Calculated properties

## single oxygen vacancy near the interface between (100)-oriented orthorhombic HfO₂ and the amorphous SiO₂ beneath it, 1.9 Å into the amorphous SiO2 from interface 1, total charge 0, reaction: Si-Si + H2 → Si-H + H-Si
r2SCAN + transition-state theory with a kT/h prefactor results
remark: one path at one site in one model; may include a change elsewhere in the stack; not checked against measurements
log10 of the forward rate constant (s⁻¹) from the ZPE-corrected barrier at 125 °C: -17.4
log10 of the forward rate constant (s⁻¹) from the ZPE-corrected barrier at 400 °C: -4.8